Computed values

With WC, we obtain for SSe₂Sr₃ (P3̄m1) a computed min. direct gap of 2.682 eV. With B3LYP, we obtain for CdV2O6 (Amm2) (on the lattice of ZnV2O6) a computed min. direct gap of 3.684 eV.